Calculations on La<sub>3</sub>NiIn<sub>11</sub> [P4/mmm] with DFT (r2SCAN) yield an ε<sub>2</sub> at 3 eV excluding the intraband (Drude) term of 9.3 and an ε<sub>2</sub> at 5 eV excluding the intraband (Drude) term of 7.9.